GaMg<sub>2</sub>AgTe<sub>4</sub> [I-42m] / r2SCAN+rVV10 and r2SCAN / elastic tensor component C<sub>11</sub> 55.5 GPa / elastic tensor component C<sub>12</sub> 37.2 GPa / elastic tensor component C<sub>13</sub> 37.2 GPa / elastic tensor component C<sub>33</sub> 53.7 GPa / elastic tensor component C<sub>44</sub> 19.7 GPa / elastic tensor component C<sub>66</sub> 21.1 GPa
MgK<sub>6</sub>O<sub>4</sub> [P6<sub>3</sub>mc] / r2SCAN / elastic tensor component C<sub>11</sub> 63.5 GPa / elastic tensor component C<sub>12</sub> 27.1 GPa / elastic tensor component C<sub>13</sub> 25.3 GPa / elastic tensor component C<sub>33</sub> 70.1 GPa / elastic tensor component C<sub>44</sub> 21.9 GPa
Ag4CdSi2S7 [Cc] / r2SCAN / elastic tensor component C<sub>46</sub> 0.4 GPa
TiZr<sub>2</sub>Pb<sub>3</sub>O<sub>9</sub> [P3m1] / r2SCAN / elastic tensor component C<sub>11</sub> 233 GPa / elastic tensor component C<sub>12</sub> 114 GPa / elastic tensor component C<sub>13</sub> 73.2 GPa / elastic tensor component C<sub>33</sub> 198 GPa / elastic tensor component C<sub>44</sub> 18.1 GPa / elastic tensor component C<sub>14</sub> 14.4 GPa
Bi<sub>4</sub>Te<sub>3</sub>Se<sub>3</sub> [Cm] / r2SCAN+rVV10 and r2SCAN / elastic tensor component C<sub>44</sub> 30.4 GPa / elastic tensor component C<sub>55</sub> 19.0 GPa / elastic tensor component C<sub>66</sub> 15.2 GPa / elastic tensor component C<sub>15</sub> -2.4 GPa / elastic tensor component C<sub>25</sub> 8.4 GPa / elastic tensor component C<sub>35</sub> -11.1 GPa
MoAg<sub>3</sub>O<sub>3</sub>F<sub>3</sub> [R3] / r2SCAN / elastic tensor component C<sub>11</sub> 111 GPa / elastic tensor component C<sub>12</sub> 86.5 GPa / elastic tensor component C<sub>13</sub> 48.8 GPa / elastic tensor component C<sub>33</sub> 52.7 GPa / elastic tensor component C<sub>44</sub> 9.5 GPa / elastic tensor component C<sub>14</sub> -1.7 GPa
Hg<sub>2</sub>MgSe<sub>2</sub>S [Cmc2<sub>1</sub>] / r2SCAN+rVV10 and r2SCAN / elastic tensor component C<sub>44</sub> 12.1 GPa / elastic tensor component C<sub>55</sub> 11.3 GPa / elastic tensor component C<sub>66</sub> 13.5 GPa
MgCu<sub>2</sub>SiTe<sub>3</sub>S [Cm] / r2SCAN+rVV10 and r2SCAN / elastic tensor component C<sub>11</sub> 103 GPa / elastic tensor component C<sub>12</sub> 34.2 GPa / elastic tensor component C<sub>13</sub> 51.8 GPa / elastic tensor component C<sub>22</sub> 97.8 GPa / elastic tensor component C<sub>23</sub> 47.7 GPa / elastic tensor component C<sub>33</sub> 76.1 GPa
CdAg<sub>2</sub>SiSe<sub>3</sub>S [Cm] / r2SCAN+rVV10 and r2SCAN / elastic tensor component C<sub>44</sub> 13.8 GPa / elastic tensor component C<sub>55</sub> 17.0 GPa / elastic tensor component C<sub>66</sub> 8.8 GPa / elastic tensor component C<sub>15</sub> 1.3 GPa / elastic tensor component C<sub>25</sub> 3.5 GPa / elastic tensor component C<sub>35</sub> 3.2 GPa
MgSr<sub>2</sub>P<sub>2</sub> [Cmc2<sub>1</sub>] / r2SCAN+rVV10 and r2SCAN / elastic tensor component C<sub>11</sub> 107 GPa / elastic tensor component C<sub>12</sub> 28.5 GPa / elastic tensor component C<sub>13</sub> 29.2 GPa / elastic tensor component C<sub>22</sub> 81.9 GPa / elastic tensor component C<sub>23</sub> 34.4 GPa / elastic tensor component C<sub>33</sub> 69.3 GPa
GaMgON [Pca2<sub>1</sub>] / r2SCAN / elastic tensor component C<sub>44</sub> 63.3 GPa / elastic tensor component C<sub>55</sub> 77.2 GPa / elastic tensor component C<sub>66</sub> 66.7 GPa
SrLiB<sub>3</sub>S<sub>6</sub> [Cc] / r2SCAN / elastic tensor component C<sub>46</sub> 4.0 GPa
Be<sub>2</sub>Ge<sub>2</sub>AsP<sub>3</sub> [C2] / r2SCAN / elastic tensor component C<sub>44</sub> 81.8 GPa / elastic tensor component C<sub>55</sub> 62.4 GPa / elastic tensor component C<sub>66</sub> 81.3 GPa / elastic tensor component C<sub>15</sub> -13.8 GPa / elastic tensor component C<sub>25</sub> 0.0 GPa / elastic tensor component C<sub>35</sub> 14.7 GPa
TiRb<sub>2</sub>Si<sub>6</sub>O<sub>15</sub> [Cc] / r2SCAN / elastic tensor component C<sub>11</sub> 118 GPa / elastic tensor component C<sub>12</sub> 2.9 GPa / elastic tensor component C<sub>13</sub> 25.8 GPa / elastic tensor component C<sub>22</sub> 85.6 GPa / elastic tensor component C<sub>23</sub> 6.9 GPa / elastic tensor component C<sub>33</sub> 108 GPa
Ga<sub>2</sub>InN<sub>3</sub> [Cmc2<sub>1</sub>] / r2SCAN / elastic tensor component C<sub>44</sub> 81.9 GPa / elastic tensor component C<sub>55</sub> 78.9 GPa / elastic tensor component C<sub>66</sub> 89.4 GPa
ZnMgSe<sub>2</sub> [Pmn2<sub>1</sub>] / r2SCAN+rVV10 and r2SCAN / elastic tensor component C<sub>44</sub> 31.8 GPa / elastic tensor component C<sub>55</sub> 30.7 GPa / elastic tensor component C<sub>66</sub> 12.8 GPa
brownmillerite-type Fe<sub>2</sub>Sr<sub>2</sub>O<sub>5</sub> [Ima2] / r2SCAN+U and HSE06 / elastic tensor component C<sub>11</sub> 188 GPa / elastic tensor component C<sub>12</sub> 112 GPa / elastic tensor component C<sub>13</sub> 93.1 GPa / elastic tensor component C<sub>22</sub> 204 GPa / elastic tensor component C<sub>23</sub> 68.1 GPa / elastic tensor component C<sub>33</sub> 213 GPa
stannite SnFeCu<sub>2</sub>S<sub>4</sub> / r2SCAN and PBEsol+U / elastic tensor component C<sub>11</sub> 101 GPa / elastic tensor component C<sub>12</sub> 70.0 GPa / elastic tensor component C<sub>13</sub> 62.7 GPa / elastic tensor component C<sub>33</sub> 97.7 GPa / elastic tensor component C<sub>44</sub> 39.7 GPa / elastic tensor component C<sub>66</sub> 46.6 GPa
Ti<sub>2</sub>ZrO<sub>6</sub> [Cm] / r2SCAN / elastic tensor component C<sub>44</sub> 53.9 GPa / elastic tensor component C<sub>55</sub> 94.2 GPa / elastic tensor component C<sub>66</sub> 41.3 GPa / elastic tensor component C<sub>15</sub> 13.5 GPa / elastic tensor component C<sub>25</sub> -16.3 GPa / elastic tensor component C<sub>35</sub> -33.9 GPa
NiP2Se6 [C2] / r2SCAN+rVV10 and r2SCAN / elastic tensor component C<sub>11</sub> 79.0 GPa / elastic tensor component C<sub>12</sub> 22.9 GPa / elastic tensor component C<sub>13</sub> 5.4 GPa / elastic tensor component C<sub>22</sub> 80.3 GPa / elastic tensor component C<sub>23</sub> 5.6 GPa / elastic tensor component C<sub>33</sub> 32.5 GPa
SrGeO<sub>3</sub> [P2<sub>1</sub>2<sub>1</sub>2<sub>1</sub>] / r2SCAN / elastic tensor component C<sub>11</sub> 76.9 GPa / elastic tensor component C<sub>12</sub> 52.2 GPa / elastic tensor component C<sub>13</sub> 36.8 GPa / elastic tensor component C<sub>22</sub> 112 GPa / elastic tensor component C<sub>23</sub> 35.1 GPa / elastic tensor component C<sub>33</sub> 101 GPa
MoSnInO<sub>6</sub> [P4<sub>2</sub>nm] / r2SCAN+U and HSE06 / elastic tensor component C<sub>11</sub> 267 GPa / elastic tensor component C<sub>12</sub> 182 GPa / elastic tensor component C<sub>13</sub> 160 GPa / elastic tensor component C<sub>33</sub> 402 GPa / elastic tensor component C<sub>44</sub> 95.1 GPa / elastic tensor component C<sub>66</sub> 188 GPa
BaZnSnS4 [Fdd2] / r2SCAN+rVV10 and r2SCAN / elastic tensor component C<sub>44</sub> 14.8 GPa / elastic tensor component C<sub>55</sub> 25.5 GPa / elastic tensor component C<sub>66</sub> 15.7 GPa
La3MnGaSe7 [P63] / r2SCAN+rVV10 and HSE06 / elastic tensor component C<sub>11</sub> 93.4 GPa / elastic tensor component C<sub>12</sub> 30.1 GPa / elastic tensor component C<sub>13</sub> 44.9 GPa / elastic tensor component C<sub>33</sub> 61.5 GPa / elastic tensor component C<sub>44</sub> 32.5 GPa